Crystal & Space group & Case & Theory & Calculated direct gap E$_g$,dir [eV] & expt. \\
\hline
MgCdPb$_2$O$_4$ (magnesium cadmium lead oxide) & #107 & - & r2SCAN+rVV10 & 0.634 & - \\
barium monoferrite (BaFe2S4) & I4/m & +2.4% biaxial strain in the (001) plane, other dimensions held & PBE & 0.813 & - \\
zinc-blende GaAs & F-43m & - & GW (G₀W₀@PBE) & 1.324 & band gap 1.4 eV (cubic, 298 K) \\
cesium peroxide (CsO) & #71 & biaxially strained by +1% in the (100) plane & GLLB-SC & 4.805 & - \\